Q: What does HSE06 give for monoclinic O8RbTmW2 (C2/c)?
A: The density is 7.88 g/cm³ and the energy above competing phases is 17 meV/atom.

Q: What does r²SCAN+rVV10 give for triclinic InSb2Se3 (P-1)?
A: The net magnetic moment is 0.0 μB per atom.

Task: estimate the HSE06 fit to orders result for tetragonal CrF3K (transition: Néel).
Answer: mean-field Néel temperature by the fit to orders in HSE06 95 K, Curie-Weiss temperature by the fit to orders in HSE06 40 K, magnon bandwidth by the fit to orders in HSE06 21 meV and magnon speed by the fit to orders in HSE06 2.6 km/s
Measurements on it find a Curie-Weiss temperature of 5 K (tetragonally distorted perovskite).

Q: What does PBEsol give for cubic AlSbTa6(111) (Pm-3)?
A: The surface energy is 2.1 J/m².